Computed values

Within PBE, In3AsSb2 (I4/mmm, No. 139) ((001)-plane biaxial strain: -4.5%) (remark: doubtful: the k-mesh, or the interpolation on it, may be too coarse) is found to have a density of states within about 0.2 eV of the Fermi energy of 0.559 states/eV per atom.
VReS3Te (P3m1, No. 156) (with the lattice vectors of WReS3Te) was studied in vdW-DF2, where its density of states within about 0.2 eV of the Fermi energy equals 0.652 states/eV per atom, its spin polarization around the Fermi energy equals -29.11 % and its maximum site-projected spin moment equals 0.735 μ_B.
ZrWSn2S4 (P-6m2, No. 187) was studied in LDA, where its density of states within about 0.2 eV of the Fermi energy equals 0.302 states/eV per atom.
Within PBE, HfNbMo2C2 (P3m1, No. 156) is found to have a density of states within about 0.2 eV of the Fermi energy of 0.445 states/eV per atom.
Within PBE, AlB2-type molybdenum diboride ((0001)-plane biaxial strain: -3%, cell clamped out of plane) is found to have a density of states within about 0.2 eV of the Fermi energy of 0.452 states/eV per atom and an average vF of 6.978 10⁵ m/s.
Ag2CuSn (P3m1, No. 156) was studied in LDA (remark: doubtful), where its density of states within about 0.2 eV of the Fermi energy equals 0.316 states/eV per atom.
Within BLYP, Hf4CN3 (I4/mmm, No. 139) (under an applied pressure of 12 GPa) is found to have a density of states within about 0.2 eV of the Fermi energy of 0.247 states/eV per atom.
Within r2SCAN, epsilon-tantalum mononitride (P-62m, No. 189) ((10-10)-plane biaxial strain: -0.75%) is found to have a density of states within about 0.2 eV of the Fermi energy of 0.084 states/eV per atom, a strain energy of 2.827 meV/atom and an average in-plane normal stress (+ tensile, − compressive) of -5.126 GPa.
Fe2C (Pnnm) (+3% biaxial strain in the (100) plane) was studied in BLYP, where its density of states within about 0.2 eV of the Fermi energy equals 0.825 states/eV per atom, its spin polarization around the Fermi energy equals -56.21 % and its maximum site-projected spin moment equals 1.662 μ_B.
PtWSi (P-62m, No. 189) (under an applied pressure of 3 GPa) was studied in PBE, where its density of states within about 0.2 eV of the Fermi energy equals 0.507 states/eV per atom.
Within rev-vdW-DF2, TiWCP (R3m) is found to have a density of states within about 0.2 eV of the Fermi energy of 0.527 states/eV per atom and an average vF of 3.882 10⁵ m/s.
Within GFN1-xTB (tight binding), PbSi3C2Ge2 (Cmm2, No. 35) (uniaxial ε_[001] = -3%, ε⊥ = 0) is found to have a density of states within about 0.2 eV of the Fermi energy of 0.262 states/eV per atom, a strain energy of 8.132 meV/atom and a tension-positive uniaxial stress of -5.040 GPa.
BeHg2Zn (P21) (-1.5% uniaxial strain along [001], other dimensions held) was studied in PBE+D3, where its density of states within about 0.2 eV of the Fermi energy equals 0.276 states/eV per atom.
WMo (Cmmm) was studied in r2SCAN, where its density of states within about 0.2 eV of the Fermi energy equals 0.481 states/eV per atom and its average vF equals 8.142 10⁵ m/s.
WTa2 (I4/mmm, No. 139) was studied in PBE, where its density of states within about 0.2 eV of the Fermi energy equals 0.939 states/eV per atom and its average vF equals 5.270 10⁵ m/s.
Nb2Si3C5 (R3m, No. 160) (under uniaxial strain of +2% in the [0001] direction) was studied in revTPSS, where its density of states within about 0.2 eV of the Fermi energy equals 0.395 states/eV per atom.
Within LDA, A15 V3Ge (Pm-3n, No. 223) ((001)-plane biaxial strain: -4.5%) is found to have a density of states within about 0.2 eV of the Fermi energy of 0.921 states/eV per atom, a strain energy of 51.47 meV/atom and an average in-plane normal stress (+ tensile, − compressive) of -18.13 GPa.
Within PBEsol, Cr3Mn3Bi2 (P-6m2, No. 187) is found to have a density of states within about 0.2 eV of the Fermi energy of 0.910 states/eV per atom, a spin polarization around the Fermi energy of 20.42 % and a maximum site-projected spin moment of 2.122 μ_B.
Within rev-vdW-DF2, HfSnS3Se (Cm) (+2% biaxial strain in the (001) plane) (remark: doubtful) is found to have a density of states within about 0.2 eV of the Fermi energy of 0.146 states/eV per atom.
Within PBEsol, CoPt2Cu (R-3m, No. 166) (remark: doubtful) is found to have a density of states within about 0.2 eV of the Fermi energy of 0.861 states/eV per atom, an average vF of 4.247 10⁵ m/s, a spin polarization around the Fermi energy of -56.14 % and a maximum site-projected spin moment of 1.857 μ_B.
Ga4As3Bi (Pmm2, No. 25) was studied in PBE (remark: doubtful), where its density of states within about 0.2 eV of the Fermi energy equals 0.023 states/eV per atom.
Within LDA, Sr2TiMoO6 (I4/m, No. 87) is found to have a density of states within about 0.2 eV of the Fermi energy of 0.334 states/eV per atom.
Ba2HgCuO4 (P4/mmm) (+2.4% biaxial strain in the (100) plane, other dimensions held) was studied in optB88-vdW, where its density of states within about 0.2 eV of the Fermi energy equals 0.091 states/eV per atom.
TaMnB2 (Amm2, No. 38) was studied in r2SCAN, where its density of states within about 0.2 eV of the Fermi energy equals 0.255 states/eV per atom, its average vF equals 4.110 10⁵ m/s, its spin polarization around the Fermi energy equals 16.37 % and its maximum site-projected spin moment equals 2.390 μ_B.